{"compound": "ScGaIn2N4", "space_group": "I-4", "system": "(100)-plane biaxial strain: +2.4%, cell clamped out of plane", "method": "PBEsol", "average nearest-neighbour interatomic distance [Å]": 2.061, "shortest In–X distance (X in the first shell) [Å]": 2.190, "first-shell In bond distance (max.) [Å]": 2.205}